Simulation summary

compound  space group  functional  formation energy [eV per atom]
FeMgMnS3  No. 129  r2SCAN+rVV10  -1.08
Hf2Te5  No. 166  r2SCAN+rVV10  -0.63
Co2Au2O5  C2/m  r2SCAN+U  -0.74
Mn2Pt  No. 123  DFT (r2SCAN)  -0.56